1. RbBaPO4 (Pnma), neutral Ba vacancy: r²SCAN vacancy-induced change in total magnetic moment 1.99 μ_B